| Formula | Case | Method | Remark | Result |
|---|---|---|---|---|
| Mo(110) with no preadsorbed species | band of the rock of CH3 bonded to N (mixed with the wag of CH2 bonded to two Mo and N; 2 modes per cell) at the reacting site after the step NMe2* → MeN=CH2* + H* (earlier: NMe2 is adsorbed alone), cell area 1.1 nm² | PBEsol | such values missed their lab check in r2SCAN+rVV10; the product may have lower forms | harmonic freq. (intensity-weighted avg.) 1063 cm-1 |
| Q³ α-cristobalite SiO2(101) surface (4.9 SiOH nm⁻²) | band of the O-H stretch of OH bonded to Ru (one mode per cell) at the reacting site after the step O-Ru(C5H5)* + H2O + H2O → O-Ru(OH)* + CpH + H2O (earlier: RuCp2 binds at O-H and loses Cp as CpH), cell area 1.6 nm² | rev-vdW-DF2 | such values missed their lab check in r2SCAN+rVV10; the product may have lower forms | harmonic frequency 3676 cm-1 |